DFT results

We ran r2SCAN meta-GGA on AlIr3La2Si4 (P-4m2) and found that its real permittivity ε′ at 633 nm is -1.7 and its ε″(633 nm) is 13.
When Li2U3O7(PO4)2 (I41/amd) is calculated with r2SCAN meta-GGA, the 2p orbital population per O atom (occupied states) is 4.7 and the occupied O 2p band centre relative to the VBM is -2.39 eV.